DFT results

TiZr3S6Se2 (space group R-3m) by PET-OMAD-S (machine-learned potential) => G_VRH 26.93 GPa, E_Hill 66.49 GPa, elastic stiffness c11 74.89 GPa, elastic stiffness c12 20.32 GPa, elastic stiffness c13 23.17 GPa, elastic stiffness c33 95.69 GPa
Zr4NiIrGe2Si2 (space group Cm) by PET-OMat-S (machine-learned potential) => G_VRH 81.05 GPa, E_Hill 206.2 GPa, ν_VRH 0.272, polycrystalline P-wave velocity 5.702 km s⁻¹, transverse sound velocity v_t of the polycrystalline aggregate 3.191 km s⁻¹, elastic Debye temperature θ_D 410.9 K
Al4N2PSb (space group Amm2) by PET-MAD-S 1.6 (machine-learned potential) (remark: doubtful: it relaxed to a cell whose proportions differ from the given one's by over 8%) => G_VRH 52.70 GPa, E_Hill 134.9 GPa, ν_VRH 0.280, polycrystalline P-wave velocity 6.787 km s⁻¹, transverse sound velocity v_t of the polycrystalline aggregate 3.755 km s⁻¹, elastic Debye temperature θ_D 494.0 K
intermetallic Co4NiCu (space group P-6) by EAM (force field) => G_VRH 67.13 GPa, E_Hill 178.3 GPa, elastic stiffness c11 267.2 GPa, elastic stiffness c12 146.6 GPa, elastic stiffness c13 103.9 GPa, elastic stiffness c33 315.0 GPa